PBEsol gives the band of the bend of GeH bonded to three Ge (2 modes per cell) at the reacting site after the step O-H* + MoO2Cl2 → O-MoO2Cl* + HCl on Ge(100)-2×1 saturated with one OH and one H per dimer (OH groups aligned on one side of the row) (1.3 nm² cell) (remark: the product may have lower forms) an intensity-weighted average harmonic wavenumber of 530 1/cm.

r²SCAN with semicore states gives an O atom (bonded to 3 In at 2.03 to 2.12 Å) in amorphous In-Ga-Zn oxide (In:Ga:Zn = 3:1:2) (defect-free, quenched sample 3) (remark: such values missed their lab check; a learned potential made the glass) a C_Q(¹⁷O) of 6.13 MHz.

ωB97X-D3(BJ) gives gaseous ZnMe(NSi2H6)⁺ (doublet, cation of: (disilylamido)(methyl)zinc) a ZPE correction of 2.490 eV.

r²SCAN predicts that Zn_i diffusion in tungsten mononitride (WN) (Pm-3m) has a Bader charge on Zn at the saddle point of -0.17 e, a μ(Zn) at the transition state of 0.0 μ_B, a defect relaxation volume in the saddle-point configuration of 16.4 Å3, a closest Zn-W contact in the saddle-point configuration of 2.34 Å and a closest Zn-N contact in the saddle-point configuration of 2.87 Å.

RPBE predicts that an O dangling bond with three Hf back bonds close to the interface of amorphous HfO2 on monolayer WS2 (1.4 Å into the amorphous HfO2 from interface 2, total charge 0, reaction: O-H + H′2 → O-H′ + HH′) (remark: one path at one site in one model; more than one step, with one saddle converged; not checked against measurements) has a forward activation energy of 0.98 eV and an energy of the transition state relative to the final state of 0.97 eV.

HISS predicts that F-doped amorphous Ga-Zn-O (one F_O, Ga:Zn = 1:1) (at an O site originally bonded to Ga at 1.80 Å, Zn at 1.85 Å, Zn at 1.96 Å, Fermi level at the conduction band minimum, against ½F2 and ½O2) (remark: a learned potential made the glass; not checked against measurements; one site in one model; the ion has left its site, so it's more like an interstitial near a neutral vacancy) has an E_f (q = -1) of -0.13 eV.

r²SCAN+rVV10 gives a free-standing (11-20) film of 10 cation layers cut from wurtzite (P63mc) ZnO (with 2 H2O taken up on each face per 29 Å² cell) (remark: not checked against measurements) a surface stress σs parallel to the 5.20 Å side of the cell (+ tensile, − compressive) of 0.94 N/m, a tension-positive surface stress at right angles to the cell's 5.20 Å side of 3.43 N/m and an absolute in-plane shear surface stress parallel to the 5.20 Å cell edge of 0.00 N/m.

ωB97M(2) with measured sublimation enthalpies gives the reaction Ru(C6H6)(chd)(g) + 6 N2H4(g) → Ru(s) + 12 HCN(g) + 13 H2(g) (chd: 1,3-cyclohexadiene) (remark: the same calculation in ωB97M-V missed its lab check) a reaction enthalpy at 298 K of 8.70 eV.

PBEsol ΔSCF on r²SCAN+rVV10 geometries predicts that a C atom (bonded to 3 H and S) of intact adsorbed MeSH on Ir(111) surface with a 1/4 ML (2×2) oxygen overlayer in fcc hollow sites (coverage 0.98 per nm²) (remark: its lab check passed, but had no case like this) has a C 1s core-level binding energy relative to EF (calibrated against one experimental peak) of 284.73 eV.

r²SCAN+rVV10 predicts that the etch step (*O)3Si(OH) + HCOOH(g) → (*O)2Si(OCHO)(OH) + *OH (HCOOH breaking the Si-O back bond) on amorphous SiO2 with a surface OH density of 4.1 nm⁻² (at the Si that starts bonded to O at 1.59, O at 1.62, O at 1.64 and O at 1.65 Å, whose 1.62 Å bond breaks, 1.45 nm² cell) (remark: this method missed its lab check on barriers; one patch of a glass that a learned potential made; one site of one small amorphous model; the saddle may be that of another motion; the surface is metastable, as it has a lower form) has an intrinsic activation barrier (referenced to the adsorbed reactants) of 1.38 eV, a TS energy relative to isolated reactants of 0.45 eV and a backward activation energy Ea,b of 0.10 eV.

PBEsol gives wurtzite-phase Zn0.67Mg0.33O in which selenium occupies 2.08% of the anion positions (stress-free, one quasi-random Zn32Mg16O47Se cell) (remark: not checked against measurements) a cell length a of 3.260 Å and a c-axis lattice parameter of 5.199 Å.

r²SCAN+rVV10 gives wurtzite GaN with Zn on 16.7% of the cation sites and Si on 16.7% of the cation sites ((0001) film at +2% biaxial strain, one quasi-random Ga32Zn8Si8N48 cell) a mean Born effective charge of N, ⊥ c of -2.65 e and a mean Z*33 of N (3 ∥ c) of -2.75 e.

r²SCAN-D4/SMD//B3LYP-D4 gives the reaction HCl + Zn(OH)(OIn(OH)2(H2O))(H2O)2 → In(OH)3(H2O) + ZnCl(OH)(H2O)2 in water (undissociated molecules at 1 mol/L in pure water, no explicit solvent) (remark: checked against only a few measurements) a reaction free energy at 25 °C of -39.9 kJ mol⁻¹.

PBE0-D3(BJ) on r²SCAN+rVV10 geometries predicts that the reaction Na-O + H2O → Na-OH + H-O of one molecule with one Na-O bond in Na2Si2O5 in non-crystalline form (at one 2.23 Å bond picked as typical, with the attacked Na bonded to 5 O, and the leaving O to 1 Si and 3 Na at angles of 97°, 97° and 134° to the bond) (remark: a learned potential made the glass) has a computed zone-center band gap of the bare supercell before adding the molecule of 6.20 eV and a computed Γ-point band gap of the supercell in the pre-reaction complex of 6.28 eV.

r²SCAN-D4/SMD//B3LYP-D4 gives aqueous Si-N scission with HF2⁻ as the etching species (Si(OH)3-NHBH2 cluster for SiBN) (3 further explicit waters, etchant at 1 mol/L, associative path) (remark: this method missed its lab check; the change with temperature is unreliable; ωB97M-V's Si-N barriers are far below those from measured etch rates) a common logarithm of the transition-state theory (TST) rate per bond per second in 1 molar etchant at 80 °C of 1.8.

r²SCAN+rVV10 predicts that In-doped layered hexagonal Al0.75Sc0.25N (8.33% of cation sites, layers held flat) (stress-free, one quasi-random Al32Sc12In4N48 cell) has a cell volume per cation of 22.03 Å3 and a lattice parameter ratio c/a of 1.260.

r²SCAN-D4/SMD//B3LYP-D4 gives the aqueous GeH(GeH3)2–H + F⁻ reaction (Ge–H scission, cluster model of germanium) (4 further explicit waters, etchant at 1 mol/L, direct path with no adduct) (remark: this method missed its lab check) a relative Gibbs energy of the pre-reactive complex (25 °C, separated reactants as zero) of 30.5 kJ mol⁻¹, a Gibbs free energy of activation for Ge–F bond formation, Ge–H bond cleavage and H transfer at 25 °C relative to the separated reactants of 151.3 kJ mol⁻¹ and a relative free energy of the product complex (PC) at 25 °C, with the sum of the isolated reactants set to zero of 47.9 kJ mol⁻¹.

DD-r²SCAN gives a nitrogen–silicon divacancy in beta-silicon nitride (on the N site with 3 Si neighbours at a mean 1.73 Å, net spin 3 μB at charge +2 and 2 μB at charge +1) (remark: the same atoms are lower as another defect; the spin is unsure; a real capture probably passes through an excited state; such barriers missed their lab check, and real ones can be far lower) a Marcus-theory energy barrier to hole capture, initial charge +1 of 0.01 eV.

transition-state theory on optB88-vdW//r²SCAN+rVV10 gives the reaction WCl5 → WCl4* + Cl* at a full inhibitor layer of aniline (bound by aniline → C6H6N* + ½ H2; 4.5 per nm²) on bare TiN(100) (1.78 nm² cell, gas at 10 Pa) (remark: not checked against measurements; from a constrained structure, not a true saddle; its electronic state is in doubt; the adsorbed precursor is ionized, so this holds only at about one per cell; the product can fall back, so it assumes a further step that takes 1 s; the top may be a constrained point on the way into the layer; with estimated vibrations) a log₁₀ of the net reaction rate per surface site (s⁻¹) at 250 °C, side reactions ignored of -12.4, a log₁₀ of the net reaction rate per surface site (s⁻¹) at 400 °C, side reactions ignored of -13.0 and a log₁₀ of the net reaction rate per surface site (s⁻¹) at 550 °C, side reactions ignored of -13.3.

r²SCAN on r²SCAN+rVV10 geometries gives a C atom (bonded to 3 H and N; one of 4 alike) of gaseous tetrakis(ethylmethylamido)zirconium (Zr(NEtMe)4) (isolated molecule) a ground-state partial charge on C from Bader analysis of 0.39 e, a Q_Bader of C (final state, incl. core-hole charge) of -0.72 e and a spread of the C 1s initial-state shifts across like atoms (highest minus lowest) of 0.17 eV.

r²SCAN predicts that a selenium substitutional next to the nitrogen interstitial in diamond cubic silicon (Fd-3m) (charge +1, Cs symmetry, local vibrational mode: the 2nd highest of 3) has a harmonic wavenumber shift Δν for ¹⁵N-for-¹⁴N substitution at the defect's nitrogen atom of -13.9 1/cm and a harmonic frequency shift on substituting ³⁰Si for ²⁸Si at a neighboring site 1.73 Å from the defect N atom of -6.2 1/cm.

PBEsol gives diffusion of the Al self-interstitial along the coincidence interface of Al3Sc(111) with Ti-terminated TiN(111) (matched at 1:4 surface cells, rotated by 0°, TiN strained by -3.4% and -3.4%) (remark: the same calculation in r2SCAN missed its lab check; an idealized interface) an activation energy for migration along [10-1] of 0.07 eV, an activation energy for migration along [-12-1] of 0.07 eV, a lowest activation energy for migration along the boundary minus that in the bulk of 0.04 eV and a migration barrier in the easiest direction minus the bulk's, plus the segregation energy of -0.58 eV.

transition-state theory on optB88-vdW//r²SCAN+rVV10 predicts that MoO2Cl2 adsorbed on a full inhibitor layer of (dimethylamino)trimethylsilane (bound by SiMe3(NMe2) + H* → SiC3H9* + C2H7N; 2.7 per nm²), less one molecule per cell, on amorphous WO3 with 4.1 OH/nm² (model of the native oxide on W) (1.46 nm² cell) (remark: not checked against measurements; one patch of a glass that a learned potential made; with estimated vibrations) has an Arrhenius activation energy for molecular desorption (400 °C) of 0.81 eV, a common logarithm of k_des in s⁻¹ for the molecularly adsorbed species leaving intact at 250 °C of 10.2, a common logarithm of k_des in s⁻¹ for the molecularly adsorbed species leaving intact at 400 °C of 12.0 and a common logarithm of k_des in s⁻¹ for the molecularly adsorbed species leaving intact at 550 °C of 13.1.

HSE06 predicts that wurtzite Al0.83Sc0.17N with Lu on 12.5% of the cation sites (stress-free, one quasi-random Al34Sc8Lu6N48 cell) (remark: the same calculation in r2SCAN+rVV10 missed its lab check) has a high-frequency dielectric constant perpendicular to the c axis of 4.68 and a high-frequency dielectric constant parallel to the c axis of 4.90.